Computed values

Within GGA-PBEsol, Hf₂MnIn (space group P4/mmm) is found to have an elastic constant C13 of 107.7 GPa, an elastic constant C33 of 117.0 GPa, an elastic constant C44 of 61.86 GPa, a Poisson's ratio (Hill average) of 0.324, a longitudinal speed of sound in a polycrystal of 3.961 km/s and a transverse speed of sound in a polycrystal of 2.023 km/s.
Within r²SCAN, titanium(II) sulfide (space group P-6m2) is found to have an elastic constant C13 of 87.34 GPa, an elastic constant C33 of 348.8 GPa, an elastic constant C44 of 144.3 GPa, a Poisson's ratio (Hill average) of 0.208, a longitudinal speed of sound in a polycrystal of 8.095 km/s and a transverse speed of sound in a polycrystal of 4.914 km/s.
Within GGA-PBEsol, Cd₅MgSSe₅ (space group P3m1) is found to have an elastic constant C13 of 38.26 GPa, an elastic constant C33 of 82.08 GPa, an elastic constant C44 of 13.04 GPa, a median energy of the optical transitions of 4.708 eV, a Poisson's ratio (Hill average) of 0.369 and a longitudinal speed of sound in a polycrystal of 3.755 km/s.
Within HSE03, Mn₅Pb₂Al (space group I4/mmm) (remark: doubtful: it relaxed to a cell whose proportions differ from the given one's by over 8%) is found to have an elastic constant C13 of 41.28 GPa, an elastic constant C33 of 35.31 GPa, an elastic constant C44 of 27.38 GPa, a largest spin moment on one atom of 4.372 μB, a Poisson's ratio (Hill average) of 0.329 and a longitudinal speed of sound in a polycrystal of 2.930 km/s.
Mn₃Fe₂Pd (space group P3m1) was studied in r²SCAN (remark: not the ground state), where its elastic constant C13 equals 35.86 GPa, its elastic constant C33 equals 253.3 GPa, its elastic constant C44 equals 38.73 GPa, its largest spin moment on one atom equals 3.900 μB, its Poisson's ratio (Hill average) equals 0.328 and its longitudinal speed of sound in a polycrystal equals 4.533 km/s.
MnFe₈Pt₃Pd₄ (space group P4mm) was studied in GGA-PBEsol, where its elastic constant C13 equals 154.1 GPa, its elastic constant C33 equals 278.4 GPa, its elastic constant C44 equals 123.5 GPa, its largest spin moment on one atom equals 3.022 μB, its Poisson's ratio (Hill average) equals 0.294 and its longitudinal speed of sound in a polycrystal equals 5.277 km/s.
Within GGA-PBEsol, LiVTe₂ (space group P6₃/mmc) is found to have an elastic constant C13 of 31.83 GPa, an elastic constant C33 of 80.73 GPa, an elastic constant C44 of 33.81 GPa, a Poisson's ratio (Hill average) of 0.233, a longitudinal speed of sound in a polycrystal of 4.033 km/s and a transverse speed of sound in a polycrystal of 2.380 km/s.
Within GAM, Cs₂US₄ (space group I4/mmm) is found to have an elastic constant C13 of 11.29 GPa, an elastic constant C33 of 38.00 GPa, an elastic constant C44 of 4.20 GPa and a Poisson's ratio (Hill average) of 0.315.
Within r²SCAN, Ga2O6BrCl (space group R3m) is found to have an elastic constant C13 of 10.81 GPa, an elastic constant C33 of 16.53 GPa, an elastic constant C44 of 11.85 GPa, a Poisson's ratio (Hill average) of 0.247, a longitudinal speed of sound in a polycrystal of 3.105 km/s and a transverse speed of sound in a polycrystal of 1.799 km/s.
Within LDA, Sc₂CoGa (space group P4/mmm) is found to have an elastic constant C13 of 94.06 GPa, an elastic constant C33 of 133.6 GPa, an elastic constant C44 of 59.70 GPa, a largest spin moment on one atom of 0.000 μB, a Poisson's ratio (Hill average) of 0.329 and a longitudinal speed of sound in a polycrystal of 5.465 km/s.
LiHg₂TlS₄ (space group I-42m) was studied in SG4, where its elastic constant C13 equals 39.40 GPa, its elastic constant C33 equals 56.56 GPa, its elastic constant C44 equals 21.70 GPa, its Poisson's ratio (Hill average) equals 0.359, its longitudinal speed of sound in a polycrystal equals 3.148 km/s and its transverse speed of sound in a polycrystal equals 1.478 km/s.
Within LDA, PbHgS₂ (space group P4/mmm) is found to have an elastic constant C13 of 40.76 GPa, an elastic constant C33 of 141.1 GPa, an elastic constant C44 of 18.74 GPa, a Poisson's ratio (Hill average) of 0.328, a longitudinal speed of sound in a polycrystal of 3.535 km/s and a transverse speed of sound in a polycrystal of 1.787 km/s.
Within r²SCAN, Zr₂HgAl (space group P4/mmm) is found to have an elastic constant C13 of 91.12 GPa, an elastic constant C33 of 151.3 GPa, an elastic constant C44 of 80.97 GPa, a Poisson's ratio (Hill average) of 0.316, a longitudinal speed of sound in a polycrystal of 4.485 km/s and a transverse speed of sound in a polycrystal of 2.326 km/s.
Within r2SCAN+D3(BJ), Li₂TeI₆ (space group R-3) is found to have an elastic constant C13 of 5.95 GPa, an elastic constant C33 of 19.99 GPa, an elastic constant C44 of 5.70 GPa and a Poisson's ratio (Hill average) of 0.244.
Within r2SCAN+rVV10, ZnCoSe₂ (space group P-4m2) (remark: not the ground state) is found to have an elastic constant C13 of 16.26 GPa, an elastic constant C33 of 22.97 GPa, an elastic constant C44 of 14.63 GPa, a largest spin moment on one atom of 2.432 μB and a Poisson's ratio (Hill average) of 0.239.
LaTlTe₂ (space group R-3m) was studied in r²SCAN, where its elastic constant C13 equals 22.27 GPa, its elastic constant C33 equals 45.52 GPa, its elastic constant C44 equals 22.75 GPa, its Poisson's ratio (Hill average) equals 0.264, its longitudinal speed of sound in a polycrystal equals 2.874 km/s and its transverse speed of sound in a polycrystal equals 1.629 km/s.
PtAg₃ (space group I4/mmm) (at the lattice parameters of PtZn₃) was studied in GGA-PBEsol, where its elastic constant C13 equals 291.8 GPa, its elastic constant C33 equals 404.4 GPa, its elastic constant C44 equals 112.4 GPa and its Poisson's ratio (Hill average) equals 0.399.
Within GGA-PBEsol, LaCr2SiGeC (space group P4mm) is found to have an elastic constant C13 of 70.63 GPa, an elastic constant C33 of 261.8 GPa, an elastic constant C44 of 119.7 GPa, a largest spin moment on one atom of 0.347 μB, a Poisson's ratio (Hill average) of 0.194 and a longitudinal speed of sound in a polycrystal of 6.782 km/s.
Cs2SnCl2At2 (space group I4/mmm) was studied in r²SCAN, where its elastic constant C13 equals 4.72 GPa, its elastic constant C33 equals 25.06 GPa, its elastic constant C44 equals 2.22 GPa and its Poisson's ratio (Hill average) equals 0.319.
URuIn₅ (space group P4/mmm) was studied in GGA-PBEsol (remark: not the ground state), where its elastic constant C13 equals 71.71 GPa, its elastic constant C33 equals 138.6 GPa, its elastic constant C44 equals 62.45 GPa, its largest spin moment on one atom equals 2.078 μB, its Poisson's ratio (Hill average) equals 0.273 and its longitudinal speed of sound in a polycrystal equals 4.034 km/s.
Within r²SCAN, Pd₂AgSn (space group P4/mmm) (at the lattice parameters of Pd₂CuSn) is found to have an elastic constant C13 of 201.2 GPa, an elastic constant C33 of 269.3 GPa, an elastic constant C44 of 86.28 GPa, a Poisson's ratio (Hill average) of 0.373, a longitudinal speed of sound in a polycrystal of 5.069 km/s and a transverse speed of sound in a polycrystal of 2.278 km/s.
Ta2WMoCo8 (space group P3m1) was studied in r²SCAN, where its elastic constant C13 equals 142.1 GPa, its elastic constant C33 equals 307.4 GPa, its elastic constant C44 equals 72.13 GPa, its largest spin moment on one atom equals 1.828 μB, its Poisson's ratio (Hill average) equals 0.330 and its longitudinal speed of sound in a polycrystal equals 5.117 km/s.
Within GGA-PBEsol, Fe₆CGe₂ (space group P-62m) is found to have an elastic constant C13 of 170.1 GPa, an elastic constant C33 of 282.4 GPa, an elastic constant C44 of 133.6 GPa, a largest spin moment on one atom of 2.192 μB, a Poisson's ratio (Hill average) of 0.338 and a longitudinal speed of sound in a polycrystal of 6.209 km/s.
Mn₂Co₄AlSn (space group R-3m) (at the lattice parameters of Mn₂Co₄AlGe) was studied in GGA-PBEsol, where its elastic constant C13 equals 161.4 GPa, its elastic constant C33 equals 510.6 GPa, its elastic constant C44 equals 106.1 GPa, its largest spin moment on one atom equals 2.728 μB, its Poisson's ratio (Hill average) equals 0.310 and its longitudinal speed of sound in a polycrystal equals 6.935 km/s.